First-principles data

Formula & Space group & System & Functional & Remark & Net spin moment of the cell [μB] \\
\hline
NiAs-type ScTe & P6$_3$/mmc & manganese atom occupying a scandium lattice site, 1 of 18 replaced & GGA-PBEsol & doubtful & 3.47 \\